DFT results

Crystal; Space group; Method; Result; experimental value
La3AlO; Pm-3m; r2SCAN; "density 5.97 g/cm³; energy above competing phases -32 meV/atom; cohesive energy 5.10 eV/atom; states at Fermi level 0.48 per eV per atom"; -
Al2TeO6; P-31m; r2SCAN; "density 5.53 g/cm³; cohesive energy 5.23 eV/atom"; -
ZnNiSi2O6; C2/c; r2SCAN+U; "density 4.50 g/cm³; energy above competing phases 40 meV/atom"; -
Mo4NiGe3; I4/mcm; r2SCAN; "density 9.53 g/cm³; energy above competing phases 45 meV/atom; cohesive energy 4.99 eV/atom; states at Fermi level 0.50 per eV per atom"; -
Cr2Ta2O11; R-3m; r2SCAN+rVV10; "density 5.08 g/cm³; energy above competing phases -8 meV/atom; cohesive energy 6.08 eV/atom"; -
Ga2S3; Cmc21; r2SCAN; "density 3.52 g/cm³; energy above competing phases 10 meV/atom; cohesive energy 3.69 eV/atom"; "Ga2S3 (Cc): cohesive energy 3.92 eV per atom (heats of formation); Ga2S3 (β): density 3.63 g/cm³ (300 K)"
HgW2Se2S2; P-3m1; r2SCAN; density 8.74 g/cm³; -
HfZr3O8; I-42m; r2SCAN; "density 7.14 g/cm³; energy above competing phases 32 meV/atom; cohesive energy 7.57 eV/atom"; -
Cs7SiAs7S15; P1; r2SCAN+rVV10; "density 3.51 g/cm³; cohesive energy 3.39 eV/atom"; -
hexagonal La2O3; -; r2SCAN+rVV10; "density 6.66 g/cm³; cohesive energy 7.14 eV/atom"; density 6.51 g/cm³ (approximate), cohesive energy 7.052 eV per atom (heats of formation)
InAlO3; Pnma; r2SCAN; "density 6.44 g/cm³; energy above competing phases 47 meV/atom; cohesive energy 5.44 eV/atom"; -
Cu13O7; P2/c; r2SCAN+U+rVV10; "density 6.19 g/cm³; energy above competing phases 19 meV/atom; states at Fermi level 0.02 per eV per atom"; -